Compound  System  Functional  Remark  Peak cross-section of the O K-edge absorption (1st of 2 peaks) [Mb]  Peak cross-section of the O K-edge absorption (2nd of 2 peaks) [Mb]
amorphous InGaZnO4 generated with a cooling rate of 270 K/ps  O atom (neighbours Zn at 1.92 Å (which has 4 O), In at 2.07 Å (5 O), In at 2.20 Å (6 O)), quenched sample no. 1, free of defects, convolved with a 1 eV broadening function, energies calibrated on the observed peak of ZnO  r²SCAN with a full core hole  not checked against measurements; a learned potential made the glass  1.08  0.63